DFT results

Compound	Space group	Theory	Rigidity modulus [GPa]	Young's modulus (Y) [GPa]
tetragonal Sc4Ag3Zn3	P4/mmm	r2SCAN meta-GGA	40	104
tetragonal Ta10O11	P4/mmm	r2SCAN meta-GGA	71	190
tetragonal NbMo4As4	I4/m	r2SCAN meta-GGA	92	232
tetragonal CoRh2Zn	P4/mmm	r2SCAN meta-GGA	90	236
Ac3IrC4	C2/m	r²SCAN+rVV10	35	93
RbAgZrSeS2	Pnma	r2SCAN meta-GGA	19	48
ScTa2N2	R-3m	r2SCAN meta-GGA	137	352
Sc2Tc3Ga	P63/mmc	DFT (PBEsol)	58	157
IrSi2	Fm-3m	DFT (PBEsol)	28	81
monoclinic CsIn4As3Se2	C2/c	r²SCAN+rVV10	15	41
hexagonal MgBeSi2O3N2	P6_3/mmc	r2SCAN meta-GGA	80	188
CaTaN2	Fd-3m	r2SCAN meta-GGA	161	389
tetragonal MgHg4TeSe4	I-4	r²SCAN+rVV10	13	37
rhombohedral Sc2BiSb	R-3m	r²SCAN+rVV10	39	99
cubic Ba2IrNbO6	Fm-3m	r2SCAN meta-GGA	93	239
Ni5Pt3	P3m1	DFT (PBEsol)	101	266